Simulation summary

According to r2SCAN meta-GGA, LaZn2Al2 (I4/mmm) has a bulk resistivity at room temperature of 13.9 μΩ·cm. According to DFT (PBEsol), AlTi2N3 (I4/mmm) has a bulk resistivity at room temperature of 17.2 μΩ·cm. At the DFT (PBEsol) level, tetragonal Zn₂PdNi (No. 139) shows a bulk resistivity at room temperature of 3.7 μΩ·cm. In experiments on Al3Ta (I4/mmm), the resistivity is 141.9 μΩ cm. According to r2SCAN meta-GGA, D022 Al₃Ta (No. 139) has a bulk resistivity at room temperature of 23.4 μΩ·cm. As measured, LaS (Fm-3m) has a resistivity of 30 μΩ cm (NaCl type). At the r2SCAN meta-GGA level, rock salt LaS shows a bulk resistivity at room temperature of 17.2 μΩ·cm. At the DFT (PBEsol) level, Ca2LaN2 (P-3m1) shows a bulk resistivity at room temperature of 22.4 μΩ·cm. According to r2SCAN meta-GGA, rhombohedral NbScC₂ (No. 166) has a bulk resistivity at room temperature of 25.3 μΩ·cm. At the r2SCAN meta-GGA level, hexagonal In₉Ir₂Cs (No. 191) shows a bulk resistivity at room temperature of 24.7 μΩ·cm. At the r2SCAN meta-GGA level, cubic In₃Rh₄Sc (No. 229) shows a bulk resistivity at room temperature of 17.0 μΩ·cm. According to r2SCAN meta-GGA, B2 ScZn (Pm-3m) has a bulk resistivity at room temperature of 20.5 μΩ·cm. At the r2SCAN meta-GGA level, tetragonal Ag₂BaGeAs (No. 107) shows a bulk resistivity at room temperature of 24.3 μΩ·cm. At the DFT (PBEsol) level, cubic MoNb (No. 221) shows a bulk resistivity at room temperature of 4.2 μΩ·cm. According to r2SCAN meta-GGA, trigonal Pt₂YSrSb₂ (No. 164) has a bulk resistivity at room temperature of 34.1 μΩ·cm. According to r2SCAN meta-GGA, Mg3Au2Bi (P4/mmm) has a bulk resistivity at room temperature of 13.2 μΩ·cm. According to DFT (PBEsol), tetragonal TaZrCN (No. 123) has a bulk resistivity at room temperature of 15.5 μΩ·cm. According to DFT (PBEsol), tetragonal InReZr₂ (No. 123) has a bulk resistivity at room temperature of 29.5 μΩ·cm. According to DFT (PBEsol), hexagonal Ga₂Th (No. 191) has a bulk resistivity at room temperature of 17.8 μΩ·cm. According to DFT (PBEsol), orthorhombic AlPt₂Sr₂ (No. 71) has a bulk resistivity at room temperature of 20.2 μΩ·cm. At the r2SCAN meta-GGA level, orthorhombic BaSi (No. 63) shows a bulk resistivity at room temperature of 69.5 μΩ·cm. At the r2SCAN meta-GGA level, hexagonal SnHf₂B₃ (No. 187) shows a bulk resistivity at room temperature of 13.0 μΩ·cm. At the r2SCAN meta-GGA level, tetragonal AlPt₇Ca₂P₃ (No. 119) shows a bulk resistivity at room temperature of 86.7 μΩ·cm. According to DFT (PBEsol), Ti2SnC (P-6m2) has a bulk resistivity at room temperature of 14.4 μΩ·cm. According to DFT (PBEsol), rhombohedral Ti₂B₂O (No. 166) has a bulk resistivity at room temperature of 14.7 μΩ·cm. At the DFT (PBEsol) level, ZrGa2Al (I4/mmm) shows a bulk resistivity at room temperature of 11.2 μΩ·cm.